Computed values

formula	symmetry	functional	remark	ΔE_mix vs. Imm2 Al5P3As2 and Imm2 Al5Sb3As2 [meV atom⁻¹]
ordered AlSb0.4P0.2As0.4	Cm	r²SCAN	doubtful: it includes the strain energy of another functional's geometry	23.28